DFT results

We ran DFT-HSE06 on Zn8P2SeS3Br2 in P-4 and found that its theoretical E_g^SOC is 2.68 eV and its formation energy with respect to competing phases is 16 meV/atom.

We ran r²SCANh on Sn7RhGa15PtO40 in P1 and found that its theoretical E_g^SOC is 2.47 eV, its theoretical density is 6.13 g cm⁻³ and its formation energy with respect to competing phases is 98 meV/atom.